{"compound": "SiGe7", "space_group": "P-4m2", "system": "-2% uniaxial strain along [110]", "method": "HISS", "calculated Eg (direct) [eV]": 1.290, "strain-induced change in total energy [meV atom⁻¹]": 3.313, "tension-positive uniaxial stress [GPa]": -2.378}
{"compound": "PNO", "space_group": "P3₂", "method": "DD-RSH-CAM", "calculated Eg (direct) [eV]": 9.247}
{"compound": "Zr₃TiO₈", "space_group": "P-43m", "system": "+1.6% biaxial strain in the (001) plane", "method": "TASK", "calculated Eg (direct) [eV]": 4.313}
{"compound": "GaAlN2", "space_group": "Cm", "method": "LDA", "calculated Eg (direct) [eV]": 3.124}
{"compound": "B₂AsSb", "space_group": "P-4m2", "method": "GLLB-SC", "calculated Eg (direct) [eV]": 1.254}
{"compound": "β-SrCN₂", "space_group": "R-3m", "system": "at 2 GPa", "method": "TPSS", "calculated Eg (direct) [eV]": 4.567}
{"compound": "Y₂CN₂O₂", "space_group": "P-3m1", "system": "+3% biaxial strain in the (0001) plane", "method": "r²SCAN", "calculated Eg (direct) [eV]": 4.161}
{"compound": "BeCdSe₂", "space_group": "Pmc2₁", "method": "HSE", "calculated Eg (direct) [eV]": 2.501, "hole effective mass mh* harmonically averaged over directions [m_0]": 0.431}